Simulation summary

Q: What does r2SCAN give for Ag₃TeF₈ (C222)?
A: The volume is 18.6 Å³/atom.

Q: What does r2SCAN give for Pt₃RhLa₄ (Pmm2)?
A: The interband ε2 (0.5 eV) is 38, the interband ε2 (0.75 eV) is 22, the interband ε2 (1 eV) is 13, the interband ε2 (1.25 eV) is 15, the interband ε2 (1.5 eV) is 13 and the interband ε2 (2 eV) is 19.

Task: estimate the r2SCAN+U result for Ta₂CrZn₂O₈ (P1̄).
Answer: elastic constant (C45) -0.2 GPa, elastic constant (C46) 1.3 GPa and elastic constant (C56) -0.7 GPa

Q: What does r2SCAN+rVV10 give for C15H13ClN4O (P-1)?
A: The quadrupole coupling size (Cl) is 68.1 MHz and the highest NQR line (Cl) is 34.1 MHz.